Computed values

Pd8Al2Sb [C2/m], (100) surface, 13.2 Å film; SG4; density of states within about 0.2 eV of the Fermi level: 0.415 states/eV per atom
La2Pd6Al(10-10) slab [P-3m1, no. 164], 5.0 Å thick film; DFT-PBEsol; work function: 3.7 eV
Au2AgIn(100) slab [I-4m2, no. 119], 6.1 Å thick film; HSEsol+SOC; work function: 4.5 eV
CaThBr6 [Pmma, no. 51], two-dimensional crystal, 2L; rVV10 (remark: doubtful: the cell may not be fully relaxed); calculated smallest direct gap: 2.118 eV
hafnium triselenide (HfSe3) [P21/m, no. 11], nickel on the selenium site (NiSe) (site 1 of 3), 1/24 substitution; r2SCAN+rVV10; calculated widest gap near the Fermi level: 0.212 eV; calculated gap between filled and empty levels: 0.212 eV; vs experiment: undoped HfSe3 (ZrSe3 type, P21/m): optical gap = 1.02 eV (diffuse reflectance spectroscopy)
CaPt7Sb2P2 [I4/mmm, no. 139], neutral antimony-on-platinum antisite (SbPt) (6-fold site), 24-site supercell; DFT-HSE06 (remark: doubtful: the average over energy may be far from the value at the Fermi level itself, and can even change the other way); density of states within about 0.4 eV of the Fermi level: 0.304 states/eV per atom
Cs2BaSn2S4 [C2/m, no. 12]; DFT (LDA); calculated smallest direct gap: 0.958 eV
CdSbO2Cl(110) slab [P21/m, no. 11], 9.9 Å thick film; SG4; ionization energy: 6.2 eV
K2OsO2Cl4(101) slab [I4/mmm, no. 139], 10.8 Å thick film; HISS; ionization energy: 7.9 eV
MoP [P-6m2], F substituting for P, 12.5% F; DFT-r2SCAN; lattice constant a: 3.188 Å; lattice constant c: 3.254 Å; mean distance from the doped site to its 6 nearest neighbours: 2.541 Å; change in volume per atom: -0.678 %
CdGa2HfO6(11-20) slab [P-3m1, no. 164], 3.4 Å thick film; DFT-HSE06; electron affinity: 3.6 eV
SrSc2FeO6 [R-3, no. 148], ruthenium on the iron site (RuFe), 1/4 substitution; DFT-HSE06 (remark: doubtful: the cells may differ in a second way, such as a distortion that only some of them made, so their differences needn't come from the stated change); substitution energy: -2.0 eV
TlAlI4 [P21/c, no. 14], neutral iodine vacancy defect (VI) (site 2 of 4), 24 atoms per supercell, pure elements as reference; DFT (LDA) (remark: doubtful: it includes the strain energy of another functional's geometry); defect formation energy: 3.1 eV
Ag2ClF2(001) slab [Fddd, no. 70], 9.5 Å thick film; DFT-r2SCAN; mean distance to the nearest neighbour: 2.245 Å; distance between the film's outermost nuclei: 8.669 Å; shortest distance between two atoms: 2.088 Å
Ti2FeAl3 [P63/mmc, no. 194], neutral aluminum vacancy defect (VAl), 36-site supercell; PBEsol+DMFT; largest lasting moment of a d shell in the paramagnet: 1.035 μB; largest instantaneous moment of a d shell: 2.025 μB
t-lanthanum orthovanadate, indium on the vanadium site (In_V), 1/6 substitution; DFT-HSE06 (remark: doubtful); net spin moment of the cell: 0.000 μB; largest spin moment on one atom: 0.078 μB
TiSi3O8 [P3], neutral O vacancy (site 4 of 4), 36-atom cell, from the pure elements; WC (remark: doubtful: it includes the strain energy of another functional's geometry); defect formation energy: 5.2 eV
Ca2RhAl3 [R-3m, no. 166], tantalum on the calcium site (TaCa), 1/8 substitution; optB86b-vdW (remark: doubtful: it includes the strain energy of another functional's geometry); substitution energy: 1.4 eV
SrCaTe4 [P4/nbm, no. 125], lutetium on the strontium site (LuSr), Lu doping level: 12.5%; PBEsol+D3; calculated gap between filled and empty levels: 0.000 eV
scandium monoarsenide (ScAs), (001)-oriented slab, ≈14 Å thick, Sc → Y substitution at the outermost Sc sites; DFT-PBEsol; work function: 4.0 eV
CoPt4Pd(110) slab [P4/mmm, no. 123], 3.8 Å thick film; PBEsol+DMFT; largest lasting moment of a d shell in the paramagnet: 1.870 μB; largest instantaneous moment of a d shell: 2.003 μB
half-Heusler TiFeTe; HISS; calculated widest gap near the Fermi level: 1.967 eV; calculated gap between filled and empty levels: 1.967 eV
YCu3Al2 [Cmmm, no. 65], neutral copper vacancy defect (VCu) (8-fold site), 36 atoms per supercell, pure elements as reference; DFT-r2SCAN; defect formation energy: 1.6 eV
AuSe6Br2 [P-1, no. 2], iodine on the bromine site (IBr), 1/6 substitution; r2SCAN+D3(BJ) (remark: doubtful: the average over energy may be far from the value at the Fermi level itself, and can even change the other way); density of states within about 0.4 eV of the Fermi level: 0.288 states/eV per atom